With LC-ωPBE-D3(BJ)/SMD//B3LYP-D4, we obtain for the aqueous cleavage of the Si-O bond of Si(OH)3-OH by water (1 further explicit water, in pure water, associative path) (remark: this method missed its lab check) a Gibbs free energy of activation ΔG‡ at 25 °C for the greatest climb from the reactants or any previously reached minimum of 105.1 kJ/mol and a log10(k_Eyring/s⁻¹) per bond at 25 °C in pure water of -5.6.
With r2SCAN ΔSCF, we obtain for an O atom (neighbours Zn at 1.97 Å (which has 4 O), Zn at 2.01 Å (4 O), In at 2.10 Å (5 O), In at 2.34 Å (6 O)) in amorphous In-Zn mixed oxide with a molar In-to-Zn ratio of 1:3 (defect-free, melt-quenched sample 5) (remark: not checked against measurements; a learned potential made the glass) an O 1s core-level shift (CLS) from the mean O binding energy in the pristine film of -0.11 eV.
With r2SCAN-D4/SMD//B3LYP-D4, we obtain for the aqueous cleavage of the Y-O bond of YF2(H2O)-OY(OH)2(H2O) (a cluster model of Y2O3) by HF (3 further explicit waters, etchant at 1 mol/L, a path on which the metal first binds the new group) (remark: this method missed its lab check; includes the metal's uptake of water; the metal may hold too few waters; forms with a further bridge, which can be much lower, were left out) a free energy at 25 °C of the intermediate with the bond unbroken and a new non-aqua ligand on the metal centre, relative to the isolated reactants of -126.1 kJ/mol, a ΔG of TS2 vs. separated reactants (Y–O cleavage, 25 °C) of -95.0 kJ/mol and a ΔG of the product complex vs. separated reactants (25 °C) of -103.1 kJ/mol.
With r2SCAN with half a core hole, we obtain for an O atom (neighbours Ga at 1.84 Å (which has 4 O), Ga at 1.95 Å (4 O), Ga at 2.09 Å (4 O); 1.99 Å from the defect) at an O vacancy (charge +2; the missing O was bonded to 3 Ga; nearest metals Ga at 1.7 Å, Ga at 2.4 Å, Ga at 2.7 Å, Ga at 2.9 Å and Ga at 3.2 Å) in amorphous Ga-Zn mixed oxide with a molar Ga-to-Zn ratio of 5:1 (remark: such values missed their lab check; a learned potential made the glass) an O K-edge XANES onset shift (same atom, with defect minus without) of -0.24 eV and an O K-edge XAS centroid shift vs. the same atom in the defect-free structure of -0.56 eV.
With DD-PBE0 on r2SCAN geometries, we obtain for an additional rhodium atom in the amorphous TiSi2O6 matrix (q = +2, E_F = E_g/2 above the VBM, average of the lowest-energy sites of all cells) (remark: not checked against measurements; a learned potential made the glass) a solution energy with a gas-phase Rh atom as reference of -2.75 eV.
Calculations on tetragonal P42/nmc ZrO2 with Zn and Mo substituting 6.25% and 6.25% of the cations, respectively (relaxed lattice parameters and positions (zero stress), one Zr28Zn2Mo2O64 SQS, no configurational averaging) with r2SCAN+rVV10 (remark: not checked against measurements; the tetragonal cell is distorted, and is tetragonal only on average) yield a calculated VBM–CBM gap (counting any defect levels) of 2.34 eV.
Calculations on the elementary step cyclo[CCH2CH2CHCCH2CHCH]* + O* -> cyclo[CCH2CHCHCCH2CHCH]* + OH* on the Rh(100) surface with rev-vdW-DF2 (remark: not checked against measurements) yield a reaction energy with each species adsorbed separately of -0.23 eV.
With r2SCAN+rVV10, we obtain for the band of the skeletal bend at N bonded to two C and Hf (mixed with the rock of CH3 bonded to C; the highest in wavenumber of 3 such; one mode per cell) at the reacting site after the step O-H* + Hf(NEt2)4 → O-Hf(NEt2)3* + HNEt2 on hydroxylated α-cristobalite SiO2(101) (single silanols, 4.9 OH/nm²) (lateral cell size 1.6 nm²) (remark: such values missed their lab check in r2SCAN+rVV10; the product may have lower forms) a harmonic wavenumber of 569 cm^-1 and a harmonic frequency of the deuterated isotopologue (D replacing H) of 480 cm^-1.
Calculations on interstitial chlorine (Cl_i) in CoSi (P2_13, cubic) (stablest site, Cl surrounded by 2 Co and 2 Si atoms, host Si shifted off lattice sites, Cl reservoir: Cl2 gas) with PBEsol on rescaled r2SCAN geometries (remark: not checked against measurements; the small cell strains the interstitial, raising its energy) yield a heat of solution without zero-point correction of 8.24 eV and a ZPE-corrected solution energy (ZPE from r2SCAN) of 8.30 eV.
With r2SCAN on HSE06 geometries, we obtain for P on Si's site next to P on Si's site in ZrSiO4 (I41/amd) (charge +1, spin 1/2, about Cs symmetry, nucleus: O with 1 Si at 1.61 Å and 2 Zr at 2.19 to 2.21 Å, 2.21 Å from the atom with the most spin, mean of 2 alike) (remark: this charge is never the stable one; the sign means little, as η is near 1) a C_Q(¹⁷O) of 2.62 MHz.
With r2SCAN meta-GGA, we obtain for an O atom (bonded to 3 In and 1 Zn; 2.90 Å from the defect) at an O vacancy holding two H (charge +2; as one H on metal and a hydroxyl; the missing O was bonded to 3 In; nearest metals In at 2.1 Å, In at 2.1 Å, In at 2.2 Å, In at 3.0 Å and In at 3.5 Å) in amorphous 4:1:1 indium-gallium-zinc oxide (remark: not checked against measurements; a learned potential made the glass; the structure isn't a minimum in HSE06; without the cell's charged background, about 0.2 eV higher per unit of positive charge; with the core hole its sign may differ) an initial-state oxygen 1s core-electron binding energy minus its mean value in the film without defects of -0.07 eV and an initial-state O 1s core-level binding energy shift relative to the same atom in the defect-free structure of 0.17 eV.
With r2SCAN+rVV10, we obtain for the Rh(111)/Pca2_1-Hf0.5Zr0.5O2(111)/Rh(111) junction in short circuit (t_FE = 10 cation layers, ordered cations, fcc-Rh strained to the FE lattice, abrupt monodomain model, P vs. cubic fluorite, layer 1 at the interface P points away from) (remark: not checked against measurements) a layer-averaged cation Bader charge (cation layer 1) of 2.59 e, a layer-averaged cation Bader charge (cation layer 2) of 2.67 e, a layer-averaged cation Bader charge (cation layer 3) of 2.67 e, a layer-averaged cation Bader charge (cation layer 4) of 2.67 e, a layer-averaged cation Bader charge (cation layer 5) of 2.67 e and a layer-averaged cation Bader charge (cation layer 6) of 2.67 e.
With optB88-vdW//rev-vdW-DF2, we obtain for the reaction WH2Cp2(g) + 4/17 (CH3)3CNH2(g) → W(s) + 62/17 CH3CCH(g) + 2/17 N2(g) (remark: this method missed its lab check, putting depositions too far uphill) an electronic contribution to the reaction energy of 4.82 eV, a free energy of reaction, ΔG_r, at 200 °C and a partial pressure of 1 bar for each gas of 2.24 eV, a free energy of reaction, ΔG_r, at 300 °C and a partial pressure of 1 bar for each gas of 1.73 eV and a free energy of reaction, ΔG_r, at 400 °C and a partial pressure of 1 bar for each gas of 1.22 eV.
With r2SCAN meta-GGA, we obtain for Cd migration by the vacancy mechanism in ZrC (Fm-3m) (on Zr's site, paired with a vacancy of Zr) (remark: not checked against measurements; an upper bound; a lower path may be missing; activation energies built on it missed their lab check) an activation energy for migration in three dimensions of 5.04 eV and a highest transition-state energy among the impurity hops, referenced to the ground-state impurity–vacancy complex of 3.47 eV.
Calculations on As on Se's site at the Zn core of the 30° Shockley partial in ZnSe (F-43m) (Burgers vector 1/6⟨112⟩, line along ⟨110⟩, glide plane (111), core structure: glide set, unreconstructed, one defect per 16.0 Å of line) with HSE06 on r2SCAN geometries (remark: not checked against measurements) yield a lowest-formation-energy charge state in the dislocation core, E_F at midgap of -1 e, a most stable charge state in the bulk with the Fermi level at mid-gap of -1 e and a (0/-1) transition level above the bulk valence band maximum for the defect in bulk material of 0.53 eV.
With DD-RSH-CAM, we obtain for Mo on Zn's site in MgZn7Se8 (F-43m) (an ordered alloy, on the 4b site with 4 Se neighbours at a mean 2.47 Å) a highest stable charge state of 2 e and a minimum stable charge state of -1 e.